First-principles data

At the LDA level, Cd₁₀Hg₂SeSTe₁₀ (space group P1) (remark: doubtful: it includes the strain energy of another functional's geometry) shows a ΔH_mix relative to Cd₅HgSeTe₅ (Cm) and Cd₅HgSTe₅ (Cm) of -0.132 meV atom⁻¹.